B2OS2 [P6_3/mmc, no. 194] by rev-vdW-DF2 => ΔHf -1.11 eV/atom